When Rh3Tc [R-3m, No. 166] is calculated with DFT-r2SCAN, the ρ is 12.21 g/cc, the decomposition energy (negative if stable) is 79 meV/atom, the cohesive energy (E_coh) is 5.71 eV atom⁻¹ and the N(EF) is 1.11 per eV per atom.
We ran DFT-PBEsol on LiCuAs [F-43m] and found that its Allen–Dynes logarithmic average frequency is 16.0 meV, its defect-free London length λL is 38 nm, its ξ0 (clean limit) is 2729 nm, its electron–phonon coupling constant times mean square phonon energy is 205 meV² and its superconducting thermodynamic critical field Bc at T = 0 K is 2 mT.